DFT results

Crystal & Space group & System & Theory & Remark & Result \\
\hline
Nb$_{5}$Te$_{2}$ (niobium telluride) & #139 & - & LDA & - & density of states within about 0.2 eV of the Fermi energy 0.857 states/eV per atom \\
W3Mo3Pt2 & P-4m2 & +1.2% biaxial strain in the (001) plane & PET-OMat-S (machine-learned potential) & - & E(ε) − E(0) 2.701 meV atom⁻¹; mean in-plane normal stress in the tension-positive convention 2.220 GPa \\
MgIn$_{2}$ intermetallic & #139 & uniaxial strain ε = +1.5% along [110] & MACE-MPA-0 (machine-learned potential) & without LO-TO splitting & maximum zone-center phonon frequency (no LO-TO splitting) 172 1/cm \\
ScAgZn4 & P63mc & - & LDA & doubtful: it includes the strain energy of another functional's geometry & heat of formation -0.21 eV/atom \\